Simulation summary

Compound & Symmetry & Case & Functional & Remark & Surface energy γ [J/m^2] \\
\hline
FeSi(10-10) surface & P6$_{3}$/mmc & 7.2 Å thin film & SevenNet-l3i5 (machine-learned potential) & - & 1.6 \\
TaNb2C3 & I4/mmm & (001) surface, 6.7 Å film & SCAN & doubtful: it includes the strain energy of another functional's geometry & 1.6 \\
VNiSi & F-43m & (110) surface, 3.9 Å film & PBE & - & 2.0 \\
hexagonal Rb3Sb & P63/mmc & (0001) surface, 22.3 Å film & revPBE+D3(BJ) & doubtful: it includes the strain energy of another functional's geometry & 0.3 \\